| compound | case | theory | remark | vibrational frequency in the harmonic approximation [cm^-1] |
|---|---|---|---|---|
| Si(001)-2×1 with adsorbed H on all spectator sites | band of the twist of SiH2 bonded to C and Cl (one mode per cell) at the reacting site after the step SiH2Cl2(g) → SiH2Cl* + Cl* (at the two atoms of one dimer (bare Si and bare C)), 2.4 nm² cell | GGA-PBEsol | the product may have lower forms | 716 |